Calculations on c-[C(CH2)CHCHCHCH]* + O* → c-[C(CH)CHCHCHCH]* + OH* on Ru(0001) with r2SCAN+rVV10//rev-vdW-DF2 (remark: not checked against measurements) yield a ΔE_rxn (species adsorbed separately) of 0.90 eV.

With r2SCAN+rVV10//rev-vdW-DF2, we obtain for the reaction Mo(PhEt)* + O* → Mo(cyclo[C(CHCH3)CHCHCHCHCH])* + OH* on Mo(110) (PhEt: ethylbenzene) (remark: this method puts whole depositions too far uphill) a ΔE_rxn (species adsorbed separately) of 0.50 eV.